First-principles data

At the DD-r2SCAN level, Zr on Ga's site next to a vacancy of O in beta-Ga2O3 (space group C2/m) (on the Ga site with 6 O neighbours at a mean 2.00 Å and the O site with 3 Ga neighbours at a mean 1.87 Å, net spin 1 μB at charge +2 and 0 μB at charge +1, in a metastable form at charge +2) (remark: one charge is never the lowest (negative U); the pair isn't bound at some charges; the host also self-traps holes; such values missed their lab check) shows a FWHM at 0 K of the luminescence from hole capture by a centre of charge +1 of 0.52 eV. At the r2SCAN+rVV10 level, the reaction Si-O + NH3 → Si-NH2 + H-O of one molecule with one Si-O bond in SiO2 (amorphous, low density) (single site chosen for a low-energy TS and product: bond length 1.63 Å, Si under attack bound to 4 O, departing O bound to 2 Si with a bond angle of 160°) (remark: barely checked against measurements; the glass is a bond-switching model; probably about 0.2 eV too low, to judge by coupled cluster on molecules) shows a reaction barrier measured from the free molecule and the empty glass of 0.56 eV and an activation energy relative to the molecule's lowest-energy state next to the bond of 1.42 eV. At the r2SCAN molecular dynamics level, one impact of a neutral 35 eV Ar atom on bare amorphous Al2O3 (incident along the normal, aimed at a point 0.1 Å from the highest atom, which is O, on a line that passes 0.10 Å from O at the top and 1.49 Å from Al 0.5 Å below the top, slab at 0 K, depths below the host's highest atom, negative above it) (remark: the total energy wasn't well conserved; one trajectory, not a mean; a learned potential made the glass) shows a rise in potential energy 43.5 fs into the simulation of 13.35 eV, a rise in potential energy 74.4 fs into the simulation of 18.30 eV, a rise in potential energy 156.5 fs into the simulation of 16.98 eV, a rise in potential energy 224.1 fs into the simulation of 13.28 eV, a rise in potential energy 256.2 fs into the simulation of 13.98 eV and a rise in potential energy 321.8 fs into the simulation of 12.25 eV. According to HSE06-D3(BJ)//r2SCAN+rVV10, the etch step (*N)2Si(OH)2 + H2O(g) + H2O(g) → (*N)Si(OH)3 + *NH + H2O(g) (H2O breaking the Si-N back bond, with a second H2O as the proton's relay; once the site has reacted with 1 H2O; the site also has a dative bond to *NH2) on NH2/NH-terminated β-Si3N4(0001) (6.0 NH2/nm², 6.0 NH/nm²) (1.50 nm² surface cell) (remark: r2SCAN+rVV10 missed its lab check on barriers; a higher saddle may lie on the way; a lower path may exist; includes the relief of any strain from the step before; other bonds change too) has an energy barrier measured from an intermediate state of 2.24 eV, a saddle-point energy relative to the separated-reactant asymptote of 1.09 eV and a backward activation energy E_a,b (adsorbed products as reference) of 2.80 eV. At the HSE06 level, an O atom (bonded to 3 In at 2.03 to 2.16 Å; 3.0 Å from the defect's centre; 4.2 Å into the amorphous In2O3 from the interface) at an O vacancy (charge 0; 1.3 Å into the amorphous In2O3 from the interface) in a stack of a-HfO2-coated a-In2O3 (remark: one small model of the interface) shows a q_O (IAO, ground state) of -0.84 e. According to harmonic transition-state theory on optB88-vdW//rev-vdW-DF2, the elementary step CNH* → NH* + C* on CoAl(110) with mixed Al/Co termination (remark: the same calculation in rev-vdW-DF2 missed its lab check on barriers) has a log10 of the backward rate constant in site⁻¹ s⁻¹ at 300 °C and unit coverages of -0.1. At the r2SCAN+rVV10 level, a freestanding HfO2 membrane with (010) faces and 6 cation layers, derived from the antipolar orthorhombic Pbca polymorph (clean surfaces, biaxial strain ε = +3%, indices of the 10.0 × 5.2 × 5.0 Å bulk cell) (remark: not checked against measurements; it may have no barrier to the lower form; only metastable) shows a surface stress component parallel to the 5.19 Å lattice vector (positive = tensile) of -6.07 N/m, a τ_⊥ (surface stress normal to the 5.19 Å cell edge, tension positive) of -3.96 N/m and a magnitude of the surface shear stress along the 5.19 Å cell edge of 1.33 N/m. At the harmonic transition-state theory on r2SCAN+rVV10//rev-vdW-DF2 level, the reaction Ru(Me-amd)2(CO)2* → Ru(CH3NC(CH3)NCH2)(Me-amd)(CO)2* + H* on Ru(0001) precovered with 5.7 CO per nm² (1.59 nm² cell, Me-amd: N,N'-dimethylacetamidinate) (remark: the same calculation in rev-vdW-DF2 missed its lab check on clean surfaces' barriers; may be too fast, as any rise to the separated fragments isn't counted) shows a log10 k_f(200 °C) in s⁻¹ of 7.4, a log10 k_f(300 °C) in s⁻¹ of 8.4, a log10 k_f(400 °C) in s⁻¹ of 9.1 and a log10 of the reactive sticking coefficient at 300 °C, neglecting site blocking by the layer of 0.0. According to CCSD(T)//ωB97X-D3(BJ), the gas-phase ligand exchange CuI + TiCl4 → CuCl + TiCl3I (remark: not checked against measurements) has an enthalpy of reaction at 298 K of 46.4 kJ/mol. At the r2SCAN+rVV10 level, a single Mo adatom at an A step (with a square microfacet) of Re(0001) (remark: this method missed its lab check on barriers) shows a terrace hopping barrier, upper terrace of 0.474 eV, a ledge diffusion barrier, hopping at the foot of the step of 0.730 eV, a step-descent barrier by hopping, from the upper step edge of 1.127 eV, an Ehrlich–Schwoebel barrier for hopping (step-descent saddle energy minus terrace saddle energy) of 0.820 eV, a downhill exchange barrier at the step, from the upper edge of 0.684 eV and an excess energy of the exchange-descent transition state over the terrace-diffusion transition state of 0.377 eV. At the r2SCAN on r2SCAN+rVV10 geometries level, a free-standing (-111) film of 6 cation layers cut from monoclinic (P21/c) ZrO2 (bare, doped with 1 Al for Zr and 1 F for O per 44 Å² cell, dopants in the second cation layer) (remark: not checked against measurements) shows an energy of solution per Al ion, corundum and HF taken up, monoclinic ZrO2 and H2O given off of 0.202 eV per Al and a vacuum-level offset of the doped film minus that of the undoped film (dopant-side face relative to the opposite face) of 0.05 eV. At the r2SCAN+rVV10 level, the removal of one surface atom as SiBr(g) on initially clean Si(111)-(2×2) adatom–rest-atom surface after adsorption of 3.9 Br atoms per nm² (1.53 nm² surface cell) (remark: not checked against measurements; an upper bound) shows an energy cost of removal at the easiest site found, with any ligands abstracted from the surface of 4.40 eV. According to ωB97M-V//ωB97X-D3(BJ), the gas-phase protolysis SiH(CH3)3 + PH3 → CH3SiH(CH3)PH2 + CH4 has an enthalpy of reaction at 298 K of -18.4 kJ/mol, a ΔG of reaction at 100 °C and 1 bar of -20.4 kJ/mol, a ΔG of reaction at 200 °C and 1 bar of -20.9 kJ/mol, a ΔG of reaction at 300 °C and 1 bar of -21.4 kJ/mol and a ΔG of reaction at 400 °C and 1 bar of -21.8 kJ/mol. At the RPBE level, N interface diffusion at the Ir(111) ∥ α-quartz SiO2(0001) CSL interface (O-terminated) (13:4 surface unit cells, twist angle 13.9°, in-plane strain in SiO2 of -0.4% and -0.4%) (remark: the same calculation in r2SCAN missed its lab check; an idealized interface) shows a ΔE_sub of N relative to the most stable N state there of 0.72 eV. At the ωB97X-D3(BJ) level, the product complex of the gas-phase ligand exchange Sb(N(CH3)2)3 + AlH3 → SbH(N(CH3)2)2 + AlH2(N(CH3)2) (S = 0) shows an entropy minus the summed entropies of the isolated reactants, all at 1 bar and 298 K of -171.9 J/(mol K), an additional inter-reactant N–Al bond distance of 1.98 Å, a Mayer bond order of the additional N–Al bond between the two reactants of 0.58 and a q_Hirshfeld (first reactant fragment) of 0.09 e. At the RPBE on rescaled r2SCAN geometries level, the W-C pair (W on Mo's site and interstitial C) in cubic molybdenum (space group Im-3m) (separated by 3.54 Å, 2 host atoms adjacent to both, 6 Mo around C, 108-site supercell) (remark: not checked against measurements) shows a pair binding energy (positive when binding is favorable) of -0.005 eV. According to ωB97M-V/C-PCM//B3LYP-D4, Ge(SiH3)(OH)2–SiH3 + H2O (aqueous Ge–Si cleavage, SiGe cluster model) (neat H₂O, associative path, 4 added explicit H₂O) (remark: this method missed its lab check; the change with temperature is unreliable; ωB97M-V's barriers for Ge and SiGe are far above those from measured etch rates) has a log₁₀(k_TST/s⁻¹) per bond (pure H₂O, 80 °C) of -12.9 and a log₁₀(k_TST/s⁻¹) per bond (pure H₂O, 160 °C) of -10.0. According to HSE06 on r2SCAN+rVV10 geometries, polar Pca2₁ HfO2 with cation-site fractions of 6.25% Y and 6.25% Nb ((001) film, +2% biaxial strain, Hf28Y2Nb2O64 SQS cell, homogeneous polarization switching via Pbcm with O crossing the cation planes) has a calculated bandgap energy (at the transition state) of 4.4 eV. At the HSE06 ΔSCF on r2SCAN+rVV10 geometries level, an F atom (bonded to C, and to Zr of the surface; F-C 1.44 Å, F-surface Zr 2.56 Å; one of 2 alike) of intact adsorbed hexafluorobutadiene on pristine monoclinic ZrO2(-111) (surface coverage 0.75 nm⁻²) (remark: not checked against measurements; at best metastable, as a reacted form is lower) shows a ΔBE F 1s vs. gaseous C4F6 reference averaged over 2 F atoms bonded to C of -2.51 eV. According to PBEsol on HSE06 geometries, the complex formed by C substituting for N and Li substituting for Al in wurtzite aluminium nitride (charge 0, spin 1/2, about Cs symmetry, nucleus: N with 4 Al at 1.88 to 1.92 Å, 3.3 Å from the atom with the most spin, mean of 2 alike) (remark: this charge is never the stable one) has a ¹⁴N isotropic hyperfine coupling constant of 3.37 MHz, a nitrogen-14 anisotropic hyperfine parameter (A∥ − a)/2 of 1.93 MHz and a Voronoi atomic spin population ρ of 0.036 electrons. At the r2SCAN+rVV10//rev-vdW-DF2 level, the reaction Hf(cyclo[CCHCHCHCH])CpCl2* → HfCpCl2* + cyclo[CCHCHCHCH]* on Hf/N-terminated HfN(100) (remark: the same calculation in rev-vdW-DF2 missed its lab check; the saddle is mainly another motion than the bond's breaking) shows an activation energy (E_a) relative to the adsorbed reactant state of 1.30 eV. At the PBEsol ΔSCF on r2SCAN+rVV10 geometries level, a C atom (bonded to 3 H and In; C-In 2.17 Å) of intact adsorbed InMe3 on clean (10-10) surface of GaN (surface coverage 1.01 nm⁻²) (remark: its lab check passed, but had no case like this; at best metastable, as a reacted form is lower) shows a binding energy E_b of the carbon 1s level with respect to the vacuum level of the surface without adsorbates (calibrated to one measured line) of 288.36 eV. According to r²SCAN, a Zn atom (bonded to 4 O; 2.94 Å from the defect) at an O vacancy (charge +2; the missing O was bonded to 1 Ga and 2 Zn; nearest metals Zn at 2.3 Å, Zn at 2.4 Å, Ga at 2.5 Å, Zn at 2.9 Å and Ga at 3.0 Å) in non-crystalline In–Ga–Zn oxide with [In]:[Ga]:[Zn] = 1:3:6 (remark: not checked against measurements; a learned potential made the glass; without the cell's charged background, about 0.2 eV higher per unit of positive charge; with the core hole its sign may differ) has an initial-state Zn 1s binding energy relative to the average for zinc in the defect-free film of -0.05 eV and an initial-state contribution to the Zn 1s binding energy shift, referenced to the same atom with no defect present of 0.04 eV. According to harmonic transition-state theory on r2SCAN+rVV10//rev-vdW-DF2, *SiH4 + *Br → *SiH3 + *HBr on MoSi2(10-11) (hexagonal, Si-terminated) (remark: the same calculation in rev-vdW-DF2 missed its lab check on barriers) has a log10 of the backward rate constant in site⁻¹ s⁻¹ at 300 °C and unit coverages of 1.4.